NiSbTe<sub>3</sub> in C2/m, monoclinic | r2SCAN+rVV10 | Te 5s orbital occupancy per atom 1.9 | centre of gravity of the occupied Te 5s states with respect to the Fermi energy -11.71 eV | Te 5p orbital occupancy per atom 4.2 | centre of gravity of the occupied Te 5p states with respect to the Fermi energy -3.45 eV
lead sulfide in P6<sub>3</sub>/m, hexagonal | r2SCAN+rVV10 | Pb 6s orbital occupancy per atom 1.9 | occupied Pb 6s band center relative to the valence band maximum -6.96 eV | Pb 6p orbital occupancy per atom 1.6 | S 3p orbital occupancy per atom 4.7 | occupied S 3p band center relative to the valence band maximum -2.03 eV
Ga<sub>4</sub>Ir<sub>2</sub>CoSc in R-3m, rhombohedral | r2SCAN | Ga 4s orbital occupancy per atom 1.1 | centre of gravity of the occupied Ga 4s states with respect to the Fermi energy -7.48 eV | Ga 4p orbital occupancy per atom 2.2 | centre of gravity of the occupied Ga 4p states with respect to the Fermi energy -4.25 eV
Ti<sub>10</sub>BBi<sub>6</sub> in P-31m, trigonal | r2SCAN | Bi 6p orbital occupancy per atom 3.7 | centre of gravity of the occupied Bi 6p states with respect to the Fermi energy -3.91 eV
CuGeAs<sub>2</sub> in I-42d, tetragonal | r2SCAN | Cu 3d orbital occupancy per atom 9.6 | centre of gravity of the occupied Cu 3d states with respect to the Fermi energy -3.01 eV | Ge 4s orbital occupancy per atom 1.4 | centre of gravity of the occupied Ge 4s states with respect to the Fermi energy -9.21 eV | Ge 4p orbital occupancy per atom 2.4 | As 4s orbital occupancy per atom 1.7
PaTcO5 in C2/c | r2SCAN | Pa 6d orbital occupancy per atom 1.5 | centre of gravity of the occupied Pa 6d states with respect to the Fermi energy -4.54 eV | Pa 5f orbital occupancy per atom 1.5 | centre of gravity of the occupied Pa 5f states with respect to the Fermi energy -3.23 eV | Tc 4d orbital occupancy per atom 4.5 | centre of gravity of the occupied Tc 4d states with respect to the Fermi energy -4.46 eV
Ti<sub>2</sub>AcNaO<sub>6</sub> in Imm2, orthorhombic | r2SCAN | O 2p orbital occupancy per atom 4.9 | occupied O 2p band center relative to the valence band maximum -2.22 eV
NiTlIO<sub>6</sub> in P312, trigonal | r2SCAN | Tl 6s orbital occupancy per atom 0.8 | centre of gravity of the occupied Tl 6s states with respect to the Fermi energy -6.45 eV | Tl 6p orbital occupancy per atom 0.7 | centre of gravity of the occupied Tl 6p states with respect to the Fermi energy -4.79 eV | Ni 3d orbital occupancy per atom 8.2 | centre of gravity of the occupied Ni 3d states with respect to the Fermi energy -1.55 eV